{"compound": "β-aluminum trifluoride", "system": "neutral Al vacancy (site 2 of 2), 24-atom cell, F-rich", "method": "PBE+D3(BJ)", "remark": "doubtful: it includes the strain energy of another functional's geometry", "energy of formation [eV]": 3.09}
{"compound": "CdBe4SSe4", "space_group": "Imm2", "system": "neutral Se vacancy (3-fold site), 30-atom cell, from the pure elements", "method": "MACE-MPA-0+D3(BJ) (machine-learned potential)", "energy of formation [eV]": 3.61}
{"compound": "HfSnO4", "space_group": "I41md", "system": "neutral O vacancy (next to 2 Hf and 1 Sn), 24-atom cell, from the pure elements", "method": "SevenNet-l3i5 (machine-learned potential)", "energy of formation [eV]": 4.61}
{"compound": "In2GaAlO6", "space_group": "P-6m2", "system": "neutral O vacancy (next to 1 Ga and 3 In), 30-atom cell, from the pure elements", "method": "SevenNet-0 (machine-learned potential)", "energy of formation [eV]": 4.37}
{"compound": "monoclinic InGaO3", "space_group": "C2/m", "system": "neutral O vacancy (site 1 of 3), 30-atom cell, from the pure elements", "method": "DFT-PBE", "energy of formation [eV]": 3.78}
{"compound": "Ti3Co3GeSi2", "space_group": "P31m", "system": "neutral Ge-on-Si antisite, 27-atom cell, from the pure elements", "method": "PET-MAD-S 1.6 (machine-learned potential)", "energy of formation [eV]": 0.50}
{"compound": "PtGa", "space_group": "P213", "system": "neutral Ga-on-Pt antisite, 32-atom cell, Ga-rich", "method": "PET-OMat-S (machine-learned potential)", "energy of formation [eV]": 0.40}
{"compound": "Hf2ZrCN2", "space_group": "P3m1", "system": "neutral Hf-on-Zr antisite, 24-atom cell, from the pure elements", "method": "RPBE", "remark": "doubtful: it includes the strain energy of another functional's geometry", "energy of formation [eV]": 0.00}
{"compound": "SnPtTeSSe2", "system": "neutral Se-on-Pt antisite in a sheet, 36-atom cell, from the pure elements", "method": "DFT-PBEsol", "energy of formation [eV]": 1.62}
{"compound": "Zr3TaC4", "space_group": "R-3m", "system": "neutral Zr vacancy (site 2 of 2), 32-atom cell, from the pure elements", "method": "PET-OMat-S (machine-learned potential)", "energy of formation [eV]": 8.38}
{"compound": "PbSnSe2Te", "system": "neutral Se vacancy (next to 3 Sn) in a sheet, 35-atom cell, from the pure elements", "method": "DFT-PBE", "energy of formation [eV]": 0.61}
{"compound": "alpha-germanium(IV) nitride", "system": "neutral N vacancy (site 2 of 4), 28-atom cell, Ge-rich", "method": "DFT-r2SCAN", "energy of formation [eV]": 2.93}
{"compound": "Nb2WMoS8", "space_group": "Pmm2", "system": "neutral Mo-on-S antisite (site 2 of 4), 24-atom cell, from the pure elements", "method": "SevenNet-0 (machine-learned potential)", "remark": "doubtful: it includes the strain energy of another functional's geometry", "energy of formation [eV]": 2.60}
{"compound": "β-H2NiO2", "system": "neutral Ni vacancy, under +0.75% of biaxial strain in the (0001) plane, 45-atom cell, from the pure elements", "method": "r2SCAN+rVV10", "remark": "doubtful: it includes the strain energy of another functional's geometry", "energy of formation [eV]": 2.99}
{"compound": "ordered AlAs0.5Sb0.5", "space_group": "R3m", "system": "neutral interstitial H, 28-atom cell, from the pure elements", "method": "DFT-PBEsol", "energy of formation [eV]": 1.18}
{"compound": "In2GaSb3", "space_group": "P3m1", "system": "neutral In-on-Sb antisite (next to 4 In), 24-atom cell, from the pure elements", "method": "DFT-PBEsol", "energy of formation [eV]": 1.21}